Q: What does HSE06 give for Sr4Bi3 (I-43d)?
A: The computed band gap Eg is 0.0 eV.

Task: estimate the r²SCAN result for Ta3Mo (Immm).
Answer: computed band gap Eg 0.0 eV

Q: What does HSE06 give for Hf₇Mo(P₂O₇)₈ (#1)?
A: The computed band gap Eg is 2.2 eV.

Q: What does HSE06 give for OsPdSb6 (C2/m)?
A: The computed band gap Eg is 0.0 eV.